First-principles data

## HCOOH adsorbed on hydroxylated bixbyite Y2O3(111), with 3.1 bridging OH per nm², coverage 0.52 per nm², intact
ωB97M-V//r²SCAN+rVV10 results
remark: not checked against measurements; at best metastable, as a reacted form is lower in r2SCAN+rVV10
energy of adsorption, negative when adsorption is favorable: -1.51 eV

## ScI3 on the Sc/Si-terminated ScSi(010) surface (c < a < b setting)
r²SCAN+rVV10//rev-vdW-DF2 results
remark: the same calculation in rev-vdW-DF2 missed its lab check
Ead (negative = bound): -4.43 eV
reaction energy of formation from solid scandium, gaseous HI and gaseous H2: -8.74 eV

## BuSH adsorbed on amorphous SiO2 with 4.1 Si-CH3 per nm², associative (non-dissociative) adsorption at 0.69 nm⁻²
ωB97M-V//r²SCAN+rVV10 results
remark: not checked against measurements; one small patch, and a learned potential made the glass
energy of adsorption, negative when adsorption is favorable: -0.66 eV

## GeH4 on Mo(110) bearing a (2×1) half layer of O at threefold sites, associative (non-dissociative) adsorption at 0.89 nm⁻²
rev-vdW-DF2 results
remark: not checked against measurements; at best metastable, as a reacted form is lower in r2SCAN+rVV10
energy of adsorption, negative when adsorption is favorable: -0.41 eV

## CH4 adsorbed on a freestanding MoS2 monolayer with one S vacancy per 16 top-layer S sites, associative (non-dissociative) adsorption at 0.72 nm⁻²
ωB97M-V//r²SCAN+rVV10 results
remark: not checked against measurements
energy of adsorption, negative when adsorption is favorable: -0.21 eV

## acetylacetone (enol) adsorbed on bare anatase TiO2(101), coverage 0.86 per nm², intact
RPBE-D3//r²SCAN+rVV10 results
energy of adsorption, negative when adsorption is favorable: -0.94 eV

## SiMe3Cl adsorbed on bare θ-TaN(0001), ending in Ta, associative (non-dissociative) adsorption at 1.12 nm⁻²
r²SCAN+rVV10 results
remark: this method missed its lab check; the surface is metastable, as it has a lower form; at best metastable, as a reacted form is lower in r2SCAN+rVV10
energy of adsorption, negative when adsorption is favorable: -0.99 eV

## SiMe2Cl2 adsorbed on Si(100)-(2×1), with one H on each dimer atom, associative (non-dissociative) adsorption at 0.85 nm⁻²
r²SCAN+rVV10 results
remark: not checked against measurements
energy of adsorption, negative when adsorption is favorable: -0.31 eV

## HNMe2 adsorbed on amorphous Al2O3 with 7.2 OH per nm², coverage 0.90 per nm², intact
r²SCAN+rVV10 results
remark: not checked against measurements; one small patch, and a learned potential made the glass; the surface is metastable, as it has a lower form
energy of adsorption, negative when adsorption is favorable: -1.51 eV

## H2O on amorphous InGaZnO4 with 6.9 OH/nm², associative (non-dissociative) adsorption at 0.86 nm⁻²
RPA@PBEsol//r²SCAN+rVV10 results
remark: not checked against measurements; one small patch, and a learned potential made the glass; the surface is metastable, as it has a lower form
energy of adsorption, negative when adsorption is favorable: -0.82 eV

## CH3CHCH2 adsorbed on Al-terminated Al3Ti(110)
optB88-vdW//rev-vdW-DF2 results
remark: the same calculation in rev-vdW-DF2 missed its lab check
Ead (negative = bound): -0.45 eV
formation energy relative to CH4(g) and H2(g): 2.35 eV

## (benzene)(1,3-cyclohexadiene)ruthenium adsorbed on amorphous Si3N4 with 4.3 NH2 and 4.3 NH per nm², associative (non-dissociative) adsorption at 0.86 nm⁻²
r²SCAN+rVV10 results
remark: not checked against measurements; one small patch, and a learned potential made the glass; the surface is metastable, as it has a lower form
energy of adsorption, negative when adsorption is favorable: -0.91 eV